Computed values

According to r2SCAN0, LiI in Fm-3m, #225 has a bulk modulus of 21 GPa. When it is measured, the bulk modulus is 18.83 GPa (rock salt, single crystal, from stiffness constants).

According to PBEsol, Fe2P-type Pt2Ge in P-62m has a lattice constant a of 6.751 Å and a lattice constant c of 3.471 Å. Experimentally, Pt2Ge (P-62m) has a = 6.67, c = 3.52 Å (C22).

According to BLYP, Ba5Nb4O15 in P-3m1 has an electronic permittivity of 4.84.

At the B3LYP level, CsPbI2Br in Pnma (on the r2SCAN+rVV10 structure) shows a calculated band gap of 2.8 eV.